First-principles data

VMnO3 (space group R-3) by PBE -> site magnetic moment (max.) 3.71 Bohr magnetons, μ0M 0.23 T, magnitude of the spin polarization at the Fermi level 100 %, energy change from FM to the most stable non-FM ordering -39 meV per magnetic atom
Li5AuO4 (space group C2/m) by r²SCANh -> computed minimum direct energy gap 3.45 eV, mass density 4.89 g/cc, ΔE vs. competing phases -17 meV/atom
Mn3Co7Ni2Ge4 (space group R-3m) by r2SCAN -> cell volume per atom 11.6 Å^3/atom
InHfRh2 (space group Fm-3m) by r2SCAN -> cell volume per atom 16.7 Å^3/atom